First-principles data

Within PBEsol, CdGe2Te3 (P-3m1) (remark: doubtful) is found to have a density of electronic states g(E) within roughly 0.2 eV on either side of the Fermi level of 0.117 states/eV per atom.

orthorhombic TiWRu3Ni3 (Pmm2, No. 25) was studied in rSCAN, where its density of electronic states g(E) within roughly 0.2 eV on either side of the Fermi level equals 0.906 states/eV per atom.

monoclinic Pt2AgCu3 (Pm, No. 6) was studied in PBEsol, where its density of electronic states g(E) within roughly 0.2 eV on either side of the Fermi level equals 0.360 states/eV per atom.

monoclinic Ni2Cu5 (C2/m, No. 12) was studied in WC, where its density of electronic states g(E) within roughly 0.2 eV on either side of the Fermi level equals 0.586 states/eV per atom.

cubic Pt3Au (Pm-3m, No. 221) (cell parameters taken from Fe3Au) was studied in AM05 (remark: doubtful), where its density of electronic states g(E) within roughly 0.2 eV on either side of the Fermi level equals 0.872 states/eV per atom.

cubic Se (Pm-3m, No. 221) was studied in PBEsol, where its density of electronic states g(E) within roughly 0.2 eV on either side of the Fermi level equals 0.478 states/eV per atom and its Fermi-surface average of vF equals 16.46 10⁵ m/s.

Within r²SCAN, Co2PtPdNi4 (Pmmm) is found to have a density of electronic states g(E) within roughly 0.2 eV on either side of the Fermi level of 1.025 states/eV per atom, a spin polarization near EF of -74.94 % and a maximum local spin moment of 2.067 μB.

tetragonal Ni2B (I4/mcm, No. 140) was studied in r²SCAN, where its density of electronic states g(E) within roughly 0.2 eV on either side of the Fermi level equals 0.545 states/eV per atom.

Within TPSS, rhombohedral Au4Zn (R-3m, No. 166) ((0001) plane strained biaxially by +2.4%) (remark: doubtful) is found to have a density of electronic states g(E) within roughly 0.2 eV on either side of the Fermi level of 0.328 states/eV per atom.

trigonal HfRuTiN3 (P3m1, No. 156) was studied in PBE, where its density of electronic states g(E) within roughly 0.2 eV on either side of the Fermi level equals 0.446 states/eV per atom, its polarization-averaged intraband plasma energy equals 4.322 eV, its free-carrier plasma energy in the ab plane equals 4.007 eV, its c-axis Drude plasma frequency equals 4.891 eV, its orientation-averaged ρλ product equals 11.69 10⁻¹⁶ Ω m² and its ρ0λ within the basal plane equals 12.85 10⁻¹⁶ Ω m².

orthorhombic Ta3Mo5 (Pmmm, No. 47) ((010) plane strained biaxially by -1.5%) was studied in r²SCAN, where its density of electronic states g(E) within roughly 0.2 eV on either side of the Fermi level equals 0.522 states/eV per atom, its energy relative to the unstrained structure equals 9.011 meV/atom and its average of the two in-plane principal stresses (tension taken as positive) equals -5.751 GPa.

Zr2Se3Te (Cm) (-1% biaxial strain in the (100) plane) was studied in LDA (remark: doubtful), where its density of electronic states g(E) within roughly 0.2 eV on either side of the Fermi level equals 0.173 states/eV per atom.

Within LDA, zeta-Ta4C3 is found to have a density of electronic states g(E) within roughly 0.2 eV on either side of the Fermi level of 0.309 states/eV per atom.

rhombohedral TaMoC2 (R-3m, No. 166) was studied in SCAN, where its density of electronic states g(E) within roughly 0.2 eV on either side of the Fermi level equals 0.429 states/eV per atom and its Fermi-surface average of vF equals 5.911 10⁵ m/s.

Within PBE, a 2D form of Pd5AlI2 (uniaxial strain of -0.75% in the sheet plane, transverse to the shortest primitive vector) is found to have a density of electronic states g(E) within roughly 0.2 eV on either side of the Fermi level of 0.382 states/eV per atom.

orthorhombic ordered Ta0.4Nb0.6N (Amm2, No. 38) was studied in WC (remark: doubtful), where its density of electronic states g(E) within roughly 0.2 eV on either side of the Fermi level equals 0.073 states/eV per atom.

Pt2SSeTe2 (Pm) (-1% biaxial strain in the (001) plane) was studied in optB88-vdW, where its density of electronic states g(E) within roughly 0.2 eV on either side of the Fermi level equals 0.292 states/eV per atom, its energy relative to the unstrained structure equals 1.426 meV/atom and its average of the two in-plane principal stresses (tension taken as positive) equals -0.998 GPa.

trigonal CSi3 (P3m1, No. 156) was studied in LDA, where its density of electronic states g(E) within roughly 0.2 eV on either side of the Fermi level equals 0.243 states/eV per atom and its Fermi-surface average of vF equals 5.551 10⁵ m/s.

Within PBE, Li2AuGe (F-43m) (+1.6% uniaxial strain along [001]) is found to have a density of electronic states g(E) within roughly 0.2 eV on either side of the Fermi level of 0.257 states/eV per atom, a Fermi-surface average of vF of 9.672 10⁵ m/s, an energy relative to the unstrained structure of 0.301 meV/atom and a uniaxial stress (tension positive) of 0.422 GPa.

trigonal Pb3C2Ge (P3m1, No. 156) (at p = 2 GPa) was studied in PBEsol, where its density of electronic states g(E) within roughly 0.2 eV on either side of the Fermi level equals 0.216 states/eV per atom.

Within PBEsol, orthorhombic NbW2MoC4 (Cmm2, No. 35) is found to have a density of electronic states g(E) within roughly 0.2 eV on either side of the Fermi level of 0.362 states/eV per atom.

Within PBEsol, tetragonal CsPtGe3 (I4mm, No. 107) (remark: doubtful) is found to have a density of electronic states g(E) within roughly 0.2 eV on either side of the Fermi level of 0.423 states/eV per atom.

orthorhombic Zr3WRu2Si3 (Amm2, No. 38) ((100) plane strained biaxially by +1.5%) was studied in MS2, where its density of electronic states g(E) within roughly 0.2 eV on either side of the Fermi level equals 0.326 states/eV per atom, its energy relative to the unstrained structure equals 6.577 meV/atom and its average of the two in-plane principal stresses (tension taken as positive) equals 4.332 GPa.

orthorhombic Cd3PBi (Pmm2, No. 25) was studied in PBE, where its density of electronic states g(E) within roughly 0.2 eV on either side of the Fermi level equals 0.237 states/eV per atom.